RPBE gives cubic BaTiO3 (space group Pm-3m) (+2.4% biaxial strain in the (001) plane) a calculated E_gap of 1.56 eV. In the lab, unstrained BaTiO3 (Pm-3m) shows a band gap of 3.41 eV (thermal gap from high-temperature equilibrium conductivity (above 600 C), conductivity minimum vs PO2).

AM05 gives ZrCo6Ge3Si3 (space group P-6m2, #187) a calculated E_gap of 0.00 eV.

PBE predicts that WMoO6 (space group P2_1, #4) (+2% uniaxial deformation along [100]) has a calculated E_gap of 1.14 eV.

HSE06@PBE predicts that Cd2I3Cl (space group R-3m, #166) has a calculated E_gap of 2.72 eV.

PBEsol gives a 2D slab of WMoS4 (in-plane uniaxial ε = +1.5%, ⊥ shortest lattice translation) a calculated E_gap of 1.76 eV.

LDA predicts that alpha-quartz SiO2 has a calculated E_gap of 5.48 eV. When it is measured, the band gap is 9.0 eV (quartz, approximate).

r2SCAN gives GaSb a calculated E_gap of 0.39 eV. In experiments on GaSb (F-43m), the band gap is 0.7 eV (cubic, 300 K).

HSE06@PBE gives MgPdO2 (space group Pmna, #53) a calculated E_gap of 2.64 eV.